Simulation summary

formula & system & method & remark & result \\
\hline
bare (0001)-oriented ruthenium surface & surface Ru atom (bonded to 9 Ru, and to Ru of the adsorbate; level with the adsorbate-free surface's top heavy atom) beside intact adsorbed RuCp2, coverage 0.99 per nm² & RPBE ΔSCF on r2SCAN+rVV10 geometries & its lab check passed, but had no case like this; partly dissociated, with a bond stretched by over 18%; at best metastable, as a reacted form is lower & Ru 3d5/2 BE (vs. E$_{F}$, one-point calibration to experiment) 279.65 eV; Ru 3d5/2 core-level shift with respect to the substrate line -0.35 eV \\
hydroxylated m-HfO$_{2}$($\bar{1}$11) with terminal and bridging OH coverages of 2.3 and 2.3 nm⁻² & Ru atom (bonded to 10 C) of intact adsorbed RuCp2, coverage 0.76 per nm² & HSE06 ΔSCF on r2SCAN+rVV10 geometries & its lab check passed, but had no case like this; its calibration, in a metal, may not carry over; less sure for a transition metal in a compound & Ru 3d5/2 XPS peak position on a binding-energy scale zeroed at the adsorbate-free surface's vacuum level and calibrated with one measured line 285.49 eV \\
bare (110) face of RuAl & surface Ru atom (bonded to 6 Al and 4 Ru, and to Zn of the adsorbate; level with the adsorbate-free surface's top heavy atom; one of 2 alike) beside reacted ZnMe2 (split into CH3Zn (on Ru) and CH3 (on Al and Ru)), coverage 1.00 per nm² & r2SCAN ΔSCF on r2SCAN+rVV10 geometries & its lab check passed, but had no case like this; its calibration, in a metal, may not carry over; other products may be lower & Ru 3d5/2 BE (vs. E$_{F}$, one-point calibration to experiment) 278.57 eV \\
bare (111)-oriented rhodium surface & Ru atom (in C8H10O2Ru; bonded to 6 C, and to Rh of the surface) of the adsorbed product of the step Ru(dmbd)(CO)3 → Ru(dmbd)(CO)2* + CO* (dmbd = 2,3-dimethylbutadiene), coverage 1.01 per nm² & PBEsol ΔSCF on r2SCAN+rVV10 geometries & its lab check passed, but had no case like this; its calibration, in a metal, may not carry over; the product may have lower forms; less sure for a transition metal in a compound & Ru 3d5/2 BE (vs. E$_{F}$, one-point calibration to experiment) 280.02 eV \\